First-principles data

orthorhombic Ga$_{2}$AlNAs$_{2}$ (#44) by r²SCAN+D3(BJ) (remark: doubtful: it includes the strain energy of another functional's geometry) → enthalpy of formation -0.40 eV atom⁻¹
monoclinic TlInP$_{2}$S$_{7}$ (#5) by LAK (remark: doubtful: it includes the strain energy of another functional's geometry) → enthalpy of formation -0.56 eV atom⁻¹
hexagonal ReSTe (#186) by MACE-MPA-0 (machine-learned potential) (remark: doubtful: it includes the strain energy of another functional's geometry) → enthalpy of formation 0.02 eV atom⁻¹
CSi5 (C2/m) by PET-OMAD-S (machine-learned potential) → enthalpy of formation 0.38 eV atom⁻¹
monoclinic MoSeTe (#12), sheet, number of layers: 1 by PET-MAD-S 1.6+D3(BJ) (machine-learned potential) → enthalpy of formation -0.43 eV atom⁻¹
tetragonal Al$_{5}$N$_{3}$As$_{2}$ (#119) by vdW-DF (remark: doubtful: it includes the strain energy of another functional's geometry) → enthalpy of formation -0.90 eV atom⁻¹
HfTa3O8 (C2/m) by PBEsol → enthalpy of formation -2.87 eV atom⁻¹
SnBiSbTe4 (R3m) by SevenNet-l3i5 (machine-learned potential) (remark: doubtful: it includes the strain energy of another functional's geometry) → enthalpy of formation -0.22 eV atom⁻¹
rock-salt HfC (Fm-3m) by r2SCAN (remark: doubtful: it includes the strain energy of another functional's geometry) → enthalpy of formation -1.18 eV atom⁻¹; vs experiment: formation enthalpy -55 kcal/mol (cubic face-centered)
monoclinic WMoTe$_{4}$ (#12), sheet, number of layers: 1 by LDA (remark: doubtful: it includes the strain energy of another functional's geometry) → enthalpy of formation -0.03 eV atom⁻¹
TiPtSe$_{3}$Te, sheet by PBEsol → enthalpy of formation -0.66 eV atom⁻¹
monoclinic CoGe (C2/m) by LDA (remark: doubtful: it includes the strain energy of another functional's geometry) → enthalpy of formation -0.21 eV atom⁻¹
tetragonal Cs$_{2}$Pb$_{2}$Br$_{5}$Cl (#139) by PET-MAD-S 1.6+D3(BJ) (machine-learned potential) → enthalpy of formation -1.68 eV atom⁻¹
monoclinic MgZn$_{5}$O$_{6}$ (#8) by rSCAN (remark: doubtful: it includes the strain energy of another functional's geometry) → enthalpy of formation -1.89 eV atom⁻¹
orthorhombic Y$_{2}$Sc$_{4}$AlN$_{7}$ (#44) by PET-OMat-S (machine-learned potential) → enthalpy of formation -1.69 eV atom⁻¹
TiSn2S6 (C2/m) by PET-OMAD-S+D3(BJ) (machine-learned potential) → enthalpy of formation -0.83 eV atom⁻¹